compound  space group  method  calculated bandgap energy [eV]  observed
HAsO3  P21/c  r2SCAN+rVV10  4.44  -
double perovskite Ba2YBiO6  Fm-3m  HSE  3.86  -
CaBePH  P3m1  HSE  1.81  -
Cu2SnSeS2  Cmc21  HSE  0.61  -
Sr6HfO8  Fm-3m  G0W0 with spin-orbit coupling  5.83  -
Ca2(Se2O5)(SeO3)  P-1  HSE  4.92  -
Hf3Bi2Sb  Cmcm  HSE06 with spin-orbit coupling  0.00  -
Ca3V2O8  C2/m  HSE  5.09  Ca3V2O8 (R3c): optical gap = 3.5 eV (fundamental absorption boundary, optical absorption)
Sc3In5TaO14  P321  GGA-PBEsol  0.00  -
V3Co3Ga2  Pn-3m  GGA-PBEsol  0.00  -
Cd2Zn2TeSe3  C2  DD-RSH-CAM with spin-orbit coupling  2.09  -
ordered MgTe0.8Se0.2  I4/mmm  r²SCAN  1.18  -